formula, symmetry, system, functional, remark, surface energy per unit area [J/m2]
Al3Ag4(010), Cm, 7.4 Å thick film, vdW-DF-cx, doubtful: it includes the strain energy of another functional's geometry, 1.30
AlScGe(100), C2/m, 4.1 Å thick film, HSE12+SOC, doubtful: it includes the strain energy of another functional's geometry, 1.11
HfAgZn, P-6m2, "(11-20) surface, 6.8 Å film", PET-MAD-S 1.6 (machine-learned potential), -, 1.68
NiMoSrP2(100), I-4m2, 5.8 Å thick film, r²SCAN, -, 1.53
Mo2Nb2TaSi10(001), Fmmm, 11.4 Å thick film, r2SCAN+D3(BJ), -, 2.45
Cd2HgS3, Cmc21, "(100) surface, 18.6 Å film", PBEsol, -, 0.38
MnFe4PtNi2, Cm, "(010) surface, 6.8 Å film", optPBE-vdW, doubtful: it includes the strain energy of another functional's geometry, 2.07
Y2NiGe, P21/m, "(010) surface, 4.1 Å film", r2SCAN+rVV10, -, 1.47
CaLa4Ag5, P4/mmm, "(110) surface, 10.5 Å film", HISS, doubtful: it includes the strain energy of another functional's geometry, 0.76
Zr4CoAg, P4/mcc, "(101) surface, 6.2 Å film", PBEsol, -, 1.77
SnAgPd4(100), C2/m, 16.8 Å thick film, r2SCAN+D3(BJ), -, 1.93
HgGeSe, P21/m, "(010) surface, 5.9 Å film", LDA, doubtful: it includes the strain energy of another functional's geometry, 0.48
Y2SSeH2(11-20), P-3m1, 9.4 Å thick film, HSE06, -, 1.06
Ag2RhZr(100), I4/mmm, 5.7 Å thick film, HSEsol, doubtful: it includes the strain energy of another functional's geometry, 2.04
Al3GaInSb5(11-20), R3m, 8.8 Å thick film, r²SCAN, -, 0.55
Al3Cu2Ni2(11-20), R3m, 6.7 Å thick film, HSE06, doubtful: it includes the strain energy of another functional's geometry, 1.38